cyclo[CCCH2CH2CCHCH2CH2] adsorbed on Ir(100) was studied in r2SCAN+rVV10//rev-vdW-DF2 (remark: the same calculation in rev-vdW-DF2 missed its lab check), where its formation energy referenced to gas-phase CH₄ and H₂ equals 6.34 eV.

adsorbed C2 on Rh(211) with preadsorbed CHC at 3.7 per nm² (simulation cell of 1.07 nm² in the surface plane) was studied in RPBE//rev-vdW-DF2 (remark: the same calculation in rev-vdW-DF2 missed its lab check on clean surfaces), where its formation energy referenced to gas-phase CH₄ and H₂ equals 4.31 eV and its adsorption energy penalty vs. the clean surface (positive = weaker binding) equals 1.12 eV.